First-principles data

| Compound | System | Method | Remark | Shortest Mo-Si distance (adsorbate Mo, surface Si) [Å] | d_min(Mo_ads-Mo_surf) [Å] | Shortest Br-Si distance (adsorbate Br, surface Si) [Å] | Shortest O-Si distance (adsorbate O, surface Si) [Å] | Shortest O-Mo distance (adsorbate O, surface Mo) [Å] | max. Mo-Br bond length (adsorbate) [Å] |
|---|---|---|---|---|---|---|---|---|---|
| MoO2Br2 adsorbed on Mo(110) precovered with 10.7 Si per nm² | 1.12 nm² cell | rev-vdW-DF2 | an adsorbed state may be short-lived | 2.48 | 3.05 | 2.33 | 1.63 | 2.23 | 2.86 |